Ba3CuTi2O8 (barium copper titanium oxide) (C2/m) by r2SCAN+U -> shortest Ti–O distance 1.78 Å, shortest Cu–O distance 1.98 Å, shortest Ba–O distance 2.48 Å
KFeCl3 (C2/m) by r2SCAN+U+rVV10 -> shortest Fe–Cl distance 2.27 Å, shortest K–Cl distance 3.15 Å
Zr3Ti2TaN6 (zirconium titanium tantalum nitride) (C2/m) by r2SCAN meta-GGA -> shortest Ti–N distance 2.16 Å, shortest Ta–N distance 2.18 Å, shortest Zr–N distance 2.25 Å
Nb9Mn2Ge8 (niobium manganese germanide) (Pnma) by r2SCAN meta-GGA -> shortest Mn–Ge distance 2.55 Å, shortest Nb–Ge distance 2.61 Å, distance between nearest niobium atoms 2.61 Å
intermetallic Mg8In (I4/mmm) by r2SCAN meta-GGA -> distance between nearest magnesium atoms 3.14 Å, shortest Mg–In distance 3.15 Å
intermetallic Sc5TiIn6 (Immm) by r2SCAN meta-GGA -> shortest Sc–In distance 3.07 Å, shortest Sc–Ti distance 3.09 Å, shortest Ti–In distance 3.11 Å
ScZrMoO6 (scandium zirconium molybdenum oxide) (P42nm) by r2SCAN+U -> shortest Mo–O distance 1.92 Å, shortest Sc–O distance 2.07 Å, shortest Zr–O distance 2.07 Å
intermetallic Sc2Ni2Cu (P4/mbm) by r2SCAN meta-GGA -> distance between nearest nickel atoms 2.43 Å, shortest Sc–Ni distance 2.54 Å, shortest Ni–Cu distance 2.63 Å
PbCl4 (C2/c) by r2SCAN+rVV10 -> shortest Pb–Cl distance 2.40 Å
C11H16Cl3N3OV (P21) by r2SCAN+rVV10 -> shortest N–H distance 1.03 Å, shortest H–C distance 1.08 Å, shortest N–C distance 1.15 Å, distance between nearest carbon atoms 1.38 Å, shortest V–O distance 1.58 Å, shortest H–Cl distance 2.21 Å
CoSn4 (Fdd2) by r2SCAN meta-GGA -> shortest Co–Sn distance 2.48 Å
intermetallic Ni6ZnIn (P4/mmm) by r2SCAN meta-GGA -> distance between nearest nickel atoms 2.46 Å, shortest Ni–Zn distance 2.50 Å, shortest Ni–In distance 2.57 Å
CaLa5Sb6 (calcium lanthanum antimonide) (C2/m) by r2SCAN+rVV10 -> shortest La–Sb distance 3.25 Å, shortest Ca–Sb distance 3.26 Å
CdPb2TeO6 (C2/c) by r2SCAN meta-GGA -> shortest Te–O distance 1.93 Å, shortest Cd–O distance 2.27 Å, shortest Pb–O distance 2.46 Å
intermetallic Sr3Ca12La (P4/mmm) by r2SCAN meta-GGA -> distance between nearest calcium atoms 3.88 Å, shortest Ca–La distance 3.88 Å, shortest Sr–Ca distance 4.02 Å
ZrTi2Fe (P4/mmm) by r2SCAN meta-GGA -> shortest Ti–Fe distance 2.59 Å, shortest Zr–Ti distance 3.06 Å